Relaxed structures from a DFT study of the aqueous cleavage of the Si-O bond of Si(OH)2F-OSiH3 (a cluster model of SiO2) by water; no further explicit waters

They can include metastable forms and fragments. Learned potentials proposed many of the starting structures.

The reactants' complex (1 F, 7 H, 4 O and 2 Si atoms, singlet), relaxed in B3LYP-D4 in a continuum of water:
14
pbc="F F F"
O -2.293 0.653 -1.55
Si -1.047 -0.244 -1.019
O -1.54 -0.925 0.352
F -0.74 -1.377 -2.127
O 0.332 0.58 -0.887
Si 1.386 1.541 -0.058
O 0.246 -1.806 2.11
H -2.231 1.107 -2.403
H -0.868 -1.277 1.003
H 0.824 2.907 0.054
H 2.658 1.573 -0.813
H 1.608 0.974 1.294
H 0.739 -2.581 1.794
H 0.925 -1.125 2.25

The products' complex (1 F, 7 H, 4 O and 2 Si atoms, singlet), relaxed in B3LYP-D4 in a continuum of water:
14
pbc="F F F"
O -0.384 -1.373 -0.904
Si -0.348 0 -1.776
O -0.142 -0.197 -3.376
F -1.799 0.693 -1.701
O 1.074 0.767 1.508
Si -0.168 0.171 2.458
O 0.777 0.97 -1.149
H -1.033 -2.064 -1.103
H 0.68 -0.59 -3.708
H -0.022 -1.29 2.655
H -1.396 0.482 1.698
H -0.176 0.851 3.775
H 0.942 0.937 -0.171
H 1.994 0.643 1.794

An intermediate (1 F, 7 H, 4 O and 2 Si atoms, singlet), relaxed in B3LYP-D4 in a continuum of water:
14
pbc="F F F"
O -1.404 0.519 -1.582
Si -0.33 0.605 -0.331
O -1.985 0.158 0.757
F 1.02 0.957 -1.271
O 0.252 -0.783 0.321
Si 1.639 -1.673 0.285
O -0.263 1.968 0.602
H -1.024 0.727 -2.449
H -1.815 0.009 1.703
H 1.915 -2.154 -1.09
H 1.439 -2.832 1.185
H 2.788 -0.867 0.765
H 0.476 2.559 0.391
H -2.71 0.805 0.714

An intermediate (1 F, 7 H, 4 O and 2 Si atoms, singlet), relaxed in B3LYP-D4 in a continuum of water:
14
pbc="F F F"
O 0.343 1.19 -1.6
Si 0.26 -0.354 -1.008
O -1.144 -0.867 -0.298
F 0.004 -1.111 -2.486
O 0.488 0.503 0.778
Si -0.677 0.618 2.02
O 1.683 -1.118 -0.647
H 0.289 1.247 -2.566
H -1.748 -1.375 -0.858
H -1.888 1.269 1.491
H -0.024 1.473 3.037
H -0.95 -0.722 2.569
H 2.019 -1.691 -1.353
H 1.346 0.939 0.92
